Simulation summary

- gaseous In(Me-amd), name: (N,N'-dimethylacetamidinato)indium: ωB97M-V//ωB97X-D3(BJ) energy of the optimised cation relative to the vertically ionised molecule -0.29 eV
- loss of one F atom from adsorbed SiHF₃ to the Rh(111) surface, leaving SiHF₂* and F*: RPBE//rev-vdW-DF2 (remark: it probably has a faster way to split; DFT didn't follow the whole path; the reactant is unbound in this method, so this means little) reaction barrier measured from the adsorbed reactant 1.21 eV
- amorphous-phase InGaZnO₄, O atom (of a hydroxyl; neighbours In at 2.18 Å (which has 5 O), In at 2.23 Å (6 O), In at 2.52 Å (6 O); H at 0.970 Å; 0.97 Å from the defect) at interstitial H (charge +1; as a hydroxyl; nearest metals In at 2.6 Å, In at 2.6 Å, In at 2.8 Å, Ga at 3.3 Å and In at 3.3 Å), convolved with a 1 eV broadening function, energies calibrated on the observed peak of ZnO: r2SCAN with a full core hole (remark: such values missed their lab check; a learned potential made the glass) rising-edge energy at 0.25 Mb in the O K-edge absorption spectrum 533.36 eV, O K-edge XAS centroid (528–548 eV) 539.14 eV, O K-edge XAS peak position (1st of 3 peaks) 535.3 eV, photon energy of O K-edge absorption peak 2 of 3 539.8 eV, photon energy at the 3rd of 3 O K-edge absorption maxima 546.3 eV
- dissociative electron ionisation of an isolated SF₂ molecule into SF⁺, atomic fluorine and 2 outgoing electrons: PBE0-D3(BJ)//ωB97X-D3(BJ) (remark: not checked against measurements) 0 K thermochemical threshold energy 13.83 eV
- reaction of the silicon oxynitride model cluster SiF₃-OSi(NH₂)₃ with HF and H₃O⁺ in water to break the Si–O bond, 3 additional explicit water molecules, 1 M preassociated etchant, associative pathway: ωB97M-V/SMD//B3LYP-D4 (remark: this method missed its lab check) electronic energy change from the isolated reactants to intermediate 3 (adduct) -136.3 kJ mol⁻¹, electronic energy of the fourth transition state relative to the separated reactants (Si-O breaks and H transfer) -119.8 kJ/mol, electronic energy change from the isolated reactants to the product complex -139.1 kJ mol⁻¹
- decomposition of adsorbed CH₂C(O)CHC(CH₂)O to adsorbed CH₂C(CH)O and adsorbed CH₂CO on the Ru(101̄5) surface: r2SCAN+rVV10//rev-vdW-DF2 (remark: not checked against measurements) ΔEr (each adsorbed species calculated separately) 0.26 eV
- 4H-silicon carbide, Re-on-Si substitution (Re_Si), at a cubic (k) Si lattice site, total spin moment 2 μB in the +1 charge state and 1 μB in the 0 charge state: DD-r2SCAN (remark: such barriers missed their lab check, and real ones can be far lower) classical electron capture barrier at charge +1 from the configuration coordinate diagram 1.71 eV, Marcus barrier for electron capture in charge state +1 0.99 eV
- alpha-Al2O3 (R-3c), Be on Al's site, charge -1, Be relaxed off the site, no free-carrier scattering, 1e20 defects/cm³: HSE06 (partly with r2SCAN force constants) + T-matrix and Boltzmann transport (remark: the same calculation in r2SCAN missed its lab check on dopants that give free carriers) mean inverse phonon lifetime at 2 THz from the defect mass difference alone 0.031 ns⁻¹, mean inverse phonon lifetime at 3 THz from the defect mass difference alone 0.16 ns⁻¹, mean inverse phonon lifetime at 4 THz from the defect mass difference alone 0.51 ns⁻¹, mean inverse phonon lifetime at 6 THz from the defect mass difference alone 2.9 ns⁻¹, mean inverse phonon lifetime at 8 THz from the defect mass difference alone 13 ns⁻¹, mean inverse phonon lifetime at 12 THz from the defect mass difference alone 21 ns⁻¹
- the gas-phase dissociative electron attachment e⁻ + MoO(OH) → Mo(OH)⁻ + O: r2SCAN-D4//ωB97X-D3(BJ) (remark: not checked against measurements) 0 K thermochemical threshold energy 6.19 eV
- N substituting for O, with H added, near the a-HfO₂/a-In₃GaZn₂O₈ interface, at a depth of 6.4 Å in amorphous In₃GaZn₂O₈ from interface 1: HSE06 hybrid DFT (remark: one site in one model; the glass itself may hold the carrier; the passivant doesn't stay bonded at the defect; includes a wider rearrangement of the stack; this method missed its lab check) thermodynamic transition level ε(+4/+3) relative to the valence band maximum of amorphous In₃GaZn₂O₈ 1.45 eV, thermodynamic transition level ε(+3/0) relative to the valence band maximum of amorphous In₃GaZn₂O₈ 1.60 eV
- OH-terminated amorphous HfO₂ (6.7 OH nm⁻²), reaction Hf(NMe2)4 → HfC8H24N4(H)* (in which the surface's O-H bond parts, with what it took from the surface in brackets; Hf(NMe2)4 = tetrakis(dimethylamido)hafnium) at a full inhibitor layer of aniline (bound by aniline + OH* → C6H6N* + H2O; 4.2 per nm²), 10 Pa gas pressure, 1.19 nm² cell: transition-state theory on optB88-vdW//r2SCAN+rVV10 (remark: not checked against measurements; a product has no bond to the surface, and might desorb; one patch of a glass that a learned potential made; the product can fall back, so it assumes a further step that takes 1 s; with estimated vibrations) log10(r_net / s⁻¹) per site at 150 °C, competing reactions neglected -13.7, log10(r_net / s⁻¹) per site at 250 °C, competing reactions neglected -15.0, log10(r_net / s⁻¹) per site at 350 °C, competing reactions neglected -15.9
- CHCHCHCCCHO_ads on iridium (211): r2SCAN+rVV10//rev-vdW-DF2 (remark: the same calculation in rev-vdW-DF2 missed its lab check) formation energy relative to CH₄(g), H₂O(g) and H₂(g) 6.26 eV
- dissociative electron ionisation of an isolated WHCl molecule into WCl⁺, atomic hydrogen and 2 outgoing electrons: CCSD(T)//ωB97X-D3(BJ) (remark: not checked against measurements) 0 K thermochemical threshold energy 10.87 eV
- interstitial H near the interface of nitrided SiO2 on the polar faces of 4H-SiC, 1.2 Å into the amorphous SiO2 from interface 2, the C face, (000-1), of 4H-SiC against nitrided SiO2, bonded to 1 N at charge +1, bonded to 1 O at charge -1: HISS (remark: one site in one model; shallow levels aren't counted; the H stays a proton, with its electrons on the stack's own atoms; its depth differs with its charge) q(EF = E_VBM), 4H-SiC 1 e, stable charge state for EF at the 4H-SiC conduction band minimum -1 e
- yttrium monosilicide (Cmcm, #63), random vacancies on the Si sublattice, mean over directions with stationary atoms, defect-to-lattice-site ratio 6.2:100, or 12% of the silicon positions: r2SCAN + Kubo-Greenwood on PBEsol geometries (remark: not checked against measurements; run without spin, though such a defect may be magnetic) residual electrical resistivity 140 μΩ·cm, specific residual resistivity of the defects ρ0/c 22 μΩ cm per % of sites
- clean TiN(100), SiH2I2 adsorbed on a full inhibitor layer of aniline (bound by aniline → C6H6N* + ½ H2; 4.5 per nm²), less one molecule per cell,, 10 Pa gas pressure, 1.78 nm² cell: transition-state theory on optB88-vdW//r2SCAN+rVV10 (remark: not checked against measurements; with estimated vibrations) log10 of the equilibrium site occupancy (fraction of sites) by the intact molecule at 400 °C, neglecting reactions -6.7
- the gas-phase ion-pair formation e⁻ + OsMe4 → OsMe3⁺ + CH3⁻ + e⁻: ωB97M-V//ωB97X-D3(BJ) (remark: not checked against measurements) 0 K thermochemical threshold energy 10.01 eV
- the reaction Si2Cl6* → SiCl2SiCl3* + Cl* on Co/Si-terminated CoSi(100): optB88-vdW//rev-vdW-DF2 (remark: not checked against measurements; an adsorbate has partly split) ΔEr (each adsorbed species calculated separately) -0.71 eV
- gas-phase reaction [Ga(vinyl)3]2 → 2 Ga(vinyl)3: a collision-limit estimate on CCSD(T)//PBE0-D3(BJ) (remark: not checked against measurements; the dimer is a loose pair) log10 k∞ (s⁻¹), upper bound, 200 °C 12.1
- amorphous Si₃N₄ with F and NH surface densities of 4.3 and 4.3 nm⁻², respectively, reaction N-H* + Ru(tmm)(CO)3 → N-Ru(CO)3(tmm·H)* (Ru(tmm)(CO)3 = tricarbonyl(trimethylenemethane)ruthenium), 1.16 nm² supercell: HSE06-D3(BJ)//r2SCAN+rVV10 (remark: not checked against measurements; its edge-sharing tetrahedra may be unusually reactive; one patch of a glass that a learned potential made; the slab has a lower form) reaction energy with the products still adsorbed, referenced to the separated reactants -0.45 eV
- gas-phase reaction SiHMe(OEt)2 + H2O → SiHMe(OH)(OEt) + EtOH: r2SCAN-D4//PBE0-D3(BJ) (remark: not checked against measurements; the barrier from the reactants' complex may be much higher) enthalpy of activation at 298 K (one step, relative to separated reactants) 80.5 kJ mol⁻¹
- methylated amorphous SiO₂ with 2.8 × 10¹⁴ Si-CH₃/cm² and 1.4 × 10¹⁴ OH/cm² (SiOCH model), reaction O-H* + Ru(tmm)(CO)3 → O-Ru(CO)3(tmm·H)* (Ru(tmm)(CO)3 = tricarbonyl(trimethylenemethane)ruthenium) at a full inhibitor layer of butyltrihydroxysilane (bound by Si(nBu)(OH)3 → SiC4H11O3* + H*; 2.8 per nm²), less one molecule per cell,, 1.45 nm² supercell: ωB97M-V//r2SCAN+rVV10 (remark: not checked against measurements; a surface atom is drawn up, over an unknown barrier; one patch of a glass that a learned potential made; the slab may have a lower form) reaction energy with the products still adsorbed, referenced to the separated reactants -0.36 eV
- aqueous Si(OH)3-CH=CH2, prior to attack on the bond marked by the dash: ωB97M-V/SMD//B3LYP-D4 Si-C WBO (bond to leaving group) 0.77, net atomic charge of the silicon centre from intrinsic atomic orbitals 1.85 e, IAO partial charge of the leaving carbon atom -0.63 e, HOMO eigenvalue -10.302 eV, energy of the lowest unoccupied molecular orbital (which may be diffuse) 0.761 eV
- isolated neutral In–Xe atom pair, lowest-energy state found, with respect to the isolated atoms: scalar-relativistic Hartree-Fock (remark: not checked against measurements) pair interaction energy at an interatomic distance of 2.4 Å 3.025 eV, pair interaction energy at an interatomic distance of 2.6 Å 1.755 eV, pair interaction energy at an interatomic distance of 2.8 Å 1.034 eV, pair interaction energy at an interatomic distance of 3 Å 0.614 eV, pair interaction energy at an interatomic distance of 3.25 Å 0.321 eV, pair interaction energy at an interatomic distance of 3.5 Å 0.167 eV